BaSi$_{2}$P$_{2}$ (space group P4$_{2}$mc) by r2SCAN + SOC → valence-band spin-splitting energy 0.00 meV, SOC-induced conduction-band spin splitting 0.00 meV